Calculated properties

Crystal	System	Functional	Remark	e²qQ/h of ¹³⁷Ba [MHz]	Site spin magnetisation (Voronoi-cell integration) [electrons]
monoclinic HfO2	Ba_Hf-H_i complex, charge 0, spin 1/2, about C1 symmetry, nucleus: Ba with 8 O at 2.39 to 3.22 Å and 1 H at 2.95 Å, part of the defect, 4.43 Å from the atom with the most spin	DD-PBE0 on HSE06 geometries	this charge is never the stable one	-126	0.023